Computed values

formula	symmetry	case	functional	remark	result
3R-MoSSe	R3m	-	WC	-	hole eff. mass (directional harmonic avg.) 0.768 mₑ
CsK3Ag2SbBi	Pm, #6	-	DFT-LDA	doubtful	hole eff. mass (directional harmonic avg.) 1.992 mₑ
HfSn2Se6	C2/m	sheet, 1 layer	PBE+D3(BJ)	-	hole eff. mass (directional harmonic avg.) 0.277 mₑ
Cd8SSeTe6	Pmm2, #25	-	r²SCAN	-	hole eff. mass (directional harmonic avg.) 0.224 mₑ
In3GaAl4P6As2	Cm, #8	-	GGA-PBEsol	-	hole eff. mass (directional harmonic avg.) 0.218 mₑ
CdCl2	R-3m, #166	nanosheet, 2L	PBE+D3(BJ)	doubtful	hole eff. mass (directional harmonic avg.) 1.165 mₑ
Cs4HFI2	Cmmm, #65	-	SCAN	doubtful	hole eff. mass (directional harmonic avg.) 6.293 mₑ
HfNCl	Pmmn, #59	-	GLLB-SC	doubtful	hole eff. mass (directional harmonic avg.) 0.580 mₑ
Bi4ZnCdS8	I-4, #82	-	GGA-PBE	-	hole eff. mass (directional harmonic avg.) 1.346 mₑ; mixing energy relative to Bi2CdS4 and Bi2ZnS4 in the I-42d structure 3.483 meV/atom
HfZrSn2O8	I-4	-	GGA-PBE	doubtful	hole eff. mass (directional harmonic avg.) 2.255 mₑ
Al2CS	R3m	-	PW91	-	hole eff. mass (directional harmonic avg.) 0.489 mₑ
MgCd3O4	Pm, #6	-	GGA-PBEsol	doubtful: the gap is so narrow that the bands may be inverted	hole eff. mass (directional harmonic avg.) 0.242 mₑ
Pt2GeCO2	Pc, #7	-	GGA-PBE	doubtful	hole eff. mass (directional harmonic avg.) 0.637 mₑ
SnGe2SiO8	P2	-	DFT-LDA	doubtful	hole eff. mass (directional harmonic avg.) 1.953 mₑ
Ge2TiSiN4O2	P1, #1	-	GGA-PBEsol	doubtful	hole eff. mass (directional harmonic avg.) 3.621 mₑ
Ba4ZrSnTi2O12	Pmm2, #25	-	GGA-PBEsol	doubtful	hole eff. mass (directional harmonic avg.) 1.158 mₑ